Relaxed structures from a DFT study of cyclo[C(CH3)(O)CHCCCH] adsorbed on Rh(100)

They can include metastable forms and reference structures, such as a clean host or a free molecule. Learned potentials proposed many of the starting structures, and made any amorphous part.

A slab (C6H5ORh80), relaxed in rev-vdW-DF2 with the first 48 atoms held:
92
Lattice="10.7803 0 0 0 10.7803 0 0 0 25" pbc="T T F"
Rh 0 0 6
Rh 2.695 0 6
Rh 5.39 0 6
Rh 8.085 0 6
Rh 0 2.695 6
Rh 2.695 2.695 6
Rh 5.39 2.695 6
Rh 8.085 2.695 6
Rh 0 5.39 6
Rh 2.695 5.39 6
Rh 5.39 5.39 6
Rh 8.085 5.39 6
Rh 0 8.085 6
Rh 2.695 8.085 6
Rh 5.39 8.085 6
Rh 8.085 8.085 6
Rh 1.347 1.347 7.906
Rh 4.043 1.347 7.906
Rh 6.738 1.347 7.906
Rh 9.433 1.347 7.906
Rh 1.347 4.043 7.906
Rh 4.043 4.043 7.906
Rh 6.738 4.043 7.906
Rh 9.433 4.043 7.906
Rh 1.347 6.738 7.906
Rh 4.043 6.738 7.906
Rh 6.738 6.738 7.906
Rh 9.433 6.738 7.906
Rh 1.347 9.433 7.906
Rh 4.043 9.433 7.906
Rh 6.738 9.433 7.906
Rh 9.433 9.433 7.906
Rh 0 0 9.811
Rh 2.695 0 9.811
Rh 5.39 0 9.811
Rh 8.085 0 9.811
Rh 0 2.695 9.811
Rh 2.695 2.695 9.811
Rh 5.39 2.695 9.811
Rh 8.085 2.695 9.811
Rh 0 5.39 9.811
Rh 2.695 5.39 9.811
Rh 5.39 5.39 9.811
Rh 8.085 5.39 9.811
Rh 0 8.085 9.811
Rh 2.695 8.085 9.811
Rh 5.39 8.085 9.811
Rh 8.085 8.085 9.811
Rh 1.351 1.328 11.71
Rh 4.043 1.337 11.716
Rh 6.734 1.328 11.71
Rh 9.433 1.327 11.71
Rh 4.043 4.049 11.722
Rh 1.366 4.062 11.716
Rh 6.719 4.062 11.716
Rh 9.433 4.066 11.734
Rh 1.344 6.743 11.733
Rh 4.043 6.741 11.722
Rh 6.741 6.743 11.732
Rh 4.043 9.431 11.727
Rh 9.433 6.727 11.757
Rh 1.317 9.443 11.776
Rh 6.769 9.443 11.776
Rh 9.433 9.42 11.769
Rh 0.061 2.65 13.523
Rh 8.024 2.65 13.523
Rh 2.714 2.691 13.525
Rh 5.371 2.691 13.525
Rh 2.703 0.002 13.556
Rh 5.382 0.002 13.556
Rh 2.706 5.4 13.554
Rh 5.379 5.4 13.554
Rh 0.007 8.047 13.576
Rh 8.079 8.047 13.576
Rh 2.7 8.081 13.559
Rh 5.386 8.081 13.559
Rh 0.022 0.033 13.67
Rh 8.063 0.033 13.67
Rh 0.03 5.373 13.704
Rh 8.055 5.373 13.703
C 8.707 3.979 15.028
C 10.156 3.979 15.028
O 9.432 0.561 15.215
C 8.23 2.739 15.605
C 10.633 2.739 15.605
C 9.432 1.84 15.985
H 0.808 2.604 16.119
H 7.274 2.604 16.119
C 9.432 1.432 17.448
H 8.545 0.821 17.669
H 10.331 0.841 17.676
H 9.42 2.325 18.091

A slab (C6H5ORh80), relaxed in rev-vdW-DF2 with the first 48 atoms held:
92
Lattice="10.7803 0 0 0 10.7803 0 0 0 25" pbc="T T F"
Rh 0 0 6
Rh 2.695 0 6
Rh 5.39 0 6
Rh 8.085 0 6
Rh 0 2.695 6
Rh 2.695 2.695 6
Rh 5.39 2.695 6
Rh 8.085 2.695 6
Rh 0 5.39 6
Rh 2.695 5.39 6
Rh 5.39 5.39 6
Rh 8.085 5.39 6
Rh 0 8.085 6
Rh 2.695 8.085 6
Rh 5.39 8.085 6
Rh 8.085 8.085 6
Rh 1.347 1.347 7.906
Rh 4.043 1.347 7.906
Rh 6.738 1.347 7.906
Rh 9.433 1.347 7.906
Rh 1.347 4.043 7.906
Rh 4.043 4.043 7.906
Rh 6.738 4.043 7.906
Rh 9.433 4.043 7.906
Rh 1.347 6.738 7.906
Rh 4.043 6.738 7.906
Rh 6.738 6.738 7.906
Rh 9.433 6.738 7.906
Rh 1.347 9.433 7.906
Rh 4.043 9.433 7.906
Rh 6.738 9.433 7.906
Rh 9.433 9.433 7.906
Rh 0 0 9.811
Rh 2.695 0 9.811
Rh 5.39 0 9.811
Rh 8.085 0 9.811
Rh 0 2.695 9.811
Rh 2.695 2.695 9.811
Rh 5.39 2.695 9.811
Rh 8.085 2.695 9.811
Rh 0 5.39 9.811
Rh 2.695 5.39 9.811
Rh 5.39 5.39 9.811
Rh 8.085 5.39 9.811
Rh 0 8.085 9.811
Rh 2.695 8.085 9.811
Rh 5.39 8.085 9.811
Rh 8.085 8.085 9.811
Rh 1.353 1.345 11.728
Rh 4.044 1.344 11.725
Rh 9.447 1.347 11.737
Rh 6.746 1.356 11.729
Rh 1.36 4.029 11.719
Rh 4.058 4.049 11.721
Rh 9.441 4.043 11.741
Rh 1.373 6.715 11.696
Rh 9.39 6.697 11.679
Rh 4.035 9.427 11.75
Rh 9.399 9.444 11.714
Rh 1.368 9.453 11.717
Rh 6.768 4.082 11.765
Rh 4.038 6.76 11.754
Rh 6.737 6.763 11.781
Rh 6.74 9.421 11.771
Rh 10.713 7.995 13.388
Rh 2.709 2.701 13.55
Rh 2.717 5.386 13.548
Rh 2.712 0.022 13.564
Rh 5.385 0.015 13.559
Rh 8.079 0.058 13.552
Rh 0.016 2.671 13.557
Rh 5.394 2.701 13.552
Rh 8.092 2.707 13.557
Rh 0.04 5.335 13.563
Rh 5.378 5.396 13.561
Rh 5.329 8.099 13.586
Rh 0.03 0.03 13.665
Rh 8.128 5.372 13.669
Rh 2.601 8.115 13.759
Rh 8.109 8.239 13.817
C 10.765 9.329 15.03
C 0.979 8.228 15.104
O 8.423 6.769 15.227
C 0.18 7.018 15.393
C 9.453 8.855 15.514
H 0.671 6.093 15.743
C 9.566 7.38 15.94
H 8.792 9.517 16.089
C 9.396 7.067 17.414
H 9.467 5.982 17.579
H 8.414 7.413 17.766
H 10.185 7.566 17.997
